{"formula": "gaseous OsOF3", "case": "name: trifluorooxoosmium", "xc": "ωB97M-V//ωB97X-D3(BJ)", "spin multiplicity of the ground state": 2}
{"formula": "intermediate in the aqueous cleavage of the Si-O bond of C8H24O4Si4 (SMILES C[Si]1(C)O[Si](C)(C)O[Si:1](C)(C)[O:2][Si](C)(C)O1, between its mapped atoms) by acid hydrolysis with H3O⁺", "case": "3 further explicit waters, etchant at 1 mol/L, associative path; at this point: adduct", "xc": "B3LYP-D4/C-PCM", "Si-O bond distance (bond to the leaving group) [Å]": 1.950}
{"formula": "quartz (silicon dioxide)", "sg": "P3221", "case": "H_i-P_Si associate, charge -1, spin 1/2, about C1 symmetry, nucleus: O with 2 Si at 1.61 Å, 3.78 Å from the atom with the most spin", "xc": "HSE06", "remark": "this charge is never the stable one", "isotropic ¹⁷O hyperfine constant A_iso [MHz]": -5.55, "uniaxial hyperfine constant b of the oxygen-17 nucleus (A∥ = a + 2b) [MHz]": -0.62, "quadrupolar coupling constant χ of oxygen-17 [MHz]": -5.47, "quadrupolar asymmetry parameter η_Q": 0.16, "site spin magnetisation (Voronoi-cell integration) [electrons]": 0.014, "integrated s spin density inside the atomic PAW sphere [electrons]": 0.001}
{"formula": "gaseous MoCl5(SMe2)", "case": "name: pentachloro(dimethyl sulfide)molybdenum", "xc": "r2SCAN-D4//ωB97X-D3(BJ)", "remark": "not checked against measurements; a ground state's spin is unsure", "IE_ad [eV]": 8.20}
{"formula": "gas-phase ion-pair formation e⁻ + OiPr → iPr⁺ + O⁻ + e⁻", "case": "parent molecule: isopropoxyl radical", "xc": "r2SCAN-D4//ωB97X-D3(BJ)", "remark": "not checked against measurements", "thermodynamic threshold (T = 0 K) [eV]": 9.85}
{"formula": "InGaZnO4 (IGZO)", "sg": "P2/m", "case": "V_O-Li_Zn associate, ordered-cation cell, O site, neighbours 3 In + 1 Zn, d_avg = 2.12 Å, M = 0 μB (q = +1), M = 1 μB (q = 0), metastable at q = +1", "xc": "DD-r2SCAN", "remark": "one charge is never the lowest (negative U)", "ε(+1/0) − E_v [eV]": 3.45, "E_c − ε(+1/0) [eV]": 0.63}
{"formula": "gaseous hexane", "case": "C atom (bonded to 2 H and 2 C; the lower in binding energy of 2 such; one of 2 alike), in the isolated-molecule limit", "xc": "r2SCAN+rVV10", "C-H bond distance [Å]": 1.10, "d_C-C [Å]": 1.52}
{"formula": "RuAl(110) with 4.0 Br per nm² on its terrace", "case": "etch step *AlBr + *Br → AlBr2(g) (the Al is an adatom, and takes Br from the terrace), 1.00 nm² cell", "xc": "rev-vdW-DF2//r2SCAN+rVV10", "remark": "not checked against measurements; its electronic state is in doubt; other bonds change too; r2SCAN+rVV10's magnetism here may be an artefact; the open-shell product is less sure; the saddle may be that of another motion", "effective barrier including desorption, defined as the largest rise from any state to a later state [eV]": 3.94}
{"formula": "aqueous cleavage of the B-N bond of B(OH)2-NHBH2 (a cluster model of boron nitride) by HF2⁻", "case": "3 additional explicit water molecules, 1 M etchant, associative mechanism", "xc": "B3LYP-D4/C-PCM", "remark": "this method missed its lab check", "ΔG at 25 °C from the lower to the upper of the two points defining the ωB97M-V barrier [kJ/mol]": 73.0}
{"formula": "MoS2–WS2 bilayer stacked AbA–BaB with the upper WS2 layer rotated in plane by 180°", "case": "stacking labeled bottom to top, anions in uppercase, strained to a common lattice constant, applied out-of-plane field D/ε0, positive upward, fixed atomic positions", "xc": "rev-vdW-DF2", "remark": "not checked against measurements", "out-of-plane electronic sheet polarizability divided by ε_0 (slope of the potential step as a function of field) [Å]": 10.40}
{"formula": "a 5-atom Au cluster on bare Si(100), with buckled dimers (p(2×2))", "case": "lowest form found, unreacted with the surface", "xc": "rev-vdW-DF2", "remark": "the same calculation in r2SCAN+rVV10 missed its lab check; may include a change of the surface itself; rests on an intact structure that is metastable against reacting with the surface", "energy required to detach a single atom from the cluster onto the bare surface as an isolated adatom [eV]": 0.49}
{"formula": "amorphous indium gallium zinc oxide with an atomic ratio of In:Ga:Zn = 4:2:3", "case": "O atom (of a hydroxyl; neighbours Zn at 1.94 Å (which has 4 O), In at 2.15 Å (5 O); H at 0.971 Å; 0.97 Å from the defect) at an O vacancy holding two H (charge +2; as one H on metal and a hydroxyl; the missing O was bonded to 1 In, 1 Ga and 2 Zn; nearest metals Ga at 1.8 Å, Zn at 2.1 Å, In at 2.5 Å, Zn at 2.9 Å and Zn at 3.5 Å)", "xc": "HSE06 ΔSCF on r2SCAN geometries", "remark": "a learned potential made the glass; without the cell's charged background, about 0.2 eV higher per unit of positive charge", "O 1s core-level binding energy shift relative to the O average in the defect-free film [eV]": 2.14}
{"formula": "dissociation of SiHN(C(CH3)(NCH(CH3)2))(CH(CH3)2)* into iPr-amd* and SiH* on Ni-terminated δ-Ni2Si(100) (b < a < c setting)", "case": "iPr-amd: N,N'-diisopropylacetamidinate", "xc": "harmonic transition-state theory on RPBE//rev-vdW-DF2", "log10(k_1/s⁻¹), forward step, T = 200 °C": 1.8, "log10(k_1/s⁻¹), forward step, T = 300 °C": 3.7, "log10(k_1/s⁻¹), forward step, T = 400 °C": 5.1, "log10 k_b (s⁻¹ per site, unit coverages) at 300 °C": 4.2}
{"formula": "gas-phase reaction PCl2(NMe2) → PCl2 + NMe2", "xc": "r2SCAN-D4//PBE0-D3(BJ)", "remark": "not checked against measurements", "bond dissociation enthalpy at 298 K [kJ/mol]": 273.4}
{"formula": "Nb (niobium metal)", "sg": "Im-3m", "case": "O_i defect, minimum-energy position, CN = 6 (O–Nb), via dissociation of H2O into dissolved O and free H2", "xc": "r2SCAN+rVV10 on rescaled r2SCAN geometries", "remark": "the same calculation in r2SCAN missed its lab check on heats of solution", "energy of solution ΔE_sol (ZPE not included) [eV]": -1.96, "solution energy E_sol with r²SCAN ZPE [eV]": -2.18}
{"formula": "Na on Ta's site in amorphous Cu50Ta50", "case": "mean over sites", "xc": "RPBE on r2SCAN geometries", "remark": "not checked against measurements; a learned potential made the glass; some hops differ from the host atom's; only 1 site gave a value; sites were chosen for an easy hop of the host's atom", "vacancy binding energy, E_b, with a neighbouring Ta vacancy (positive if attractive) [eV]": 1.31}